BEEF-vdW predicts that Sc₂Si₃Ge₃ (C2/m, No. 12) has a computed bandgap energy of 0.00 eV. DFT-PBEsol gives substitutional Lu on the Nd site in NdGa₆ (P4/nbm, No. 125) (substituted fraction x = 1/4) a unit cell dimension a of 5.880 Å, a lattice parameter c of 7.595 Å, a ⟨d⟩ from the doped site to its 12 NNs of 3.129 Å and a volume change per atom of -1.234 %.